Calculated properties

optB88-vdW run on L12 TaIr3 in Pm-3m finished: elastic constant C44 = 244.6 GPa, Poisson's ratio (Hill average) = 0.241, longitudinal speed of sound in a polycrystal = 5.365 km/s, transverse speed of sound in a polycrystal = 3.135 km/s, elastic Debye temperature = 417.9 K
DFT-LDA run on HgMg₃S₂Se₂ in No. 156, -3% (112̄0) biaxial strain finished: volume = 24.3 Å³ per atom
DFT-LDA run on VPtSSe3 in P3m1, +1.6% biaxial strain in the (0001) plane, other dimensions held finished: net moment = 0.20 μB per atom
HSE06@PBE run on Pb₂WMoO₈ in No. 82 (remark: doubtful: the step to a band edge, which was taken from another method's bands, may not hold here) finished: computed band gap = 4.33 eV